Simulation summary

When Rh5Zn6Ga (Immm) is calculated with r²SCAN, the Rh 4d contribution to N(EF) in states per eV per Rh atom is 0.32, the Zn 3d contribution to N(EF) in states per eV per Zn atom is 0.011, the Ga 4s contribution to N(EF) in states per eV per Ga atom is 0.096 and the Ga 4p contribution to N(EF) in states per eV per Ga atom is 0.25.
When Sr₂Pt₄In₃ (No. 64) is calculated with r²SCAN, the Sr 4d contribution to N(EF) in states per eV per Sr atom is 0.33, the Pt 5d contribution to N(EF) in states per eV per Pt atom is 0.22, the In 5s contribution to N(EF) in states per eV per In atom is 0.072 and the In 5p contribution to N(EF) in states per eV per In atom is 0.39.
When Pd₆Cu₂Si (No. 136) is calculated with r²SCAN, the Pd 4d contribution to N(EF) in states per eV per Pd atom is 0.24, the Cu 3d contribution to N(EF) in states per eV per Cu atom is 0.13 and the Si 3p contribution to N(EF) in states per eV per Si atom is 0.18.
We ran r²SCAN on ScW₃B₄ (No. 25) and found that its Sc 3d contribution to N(EF) in states per eV per Sc atom is 0.30, its W 5d contribution to N(EF) in states per eV per W atom is 0.37 and its B 2p contribution to N(EF) in states per eV per B atom is 0.056.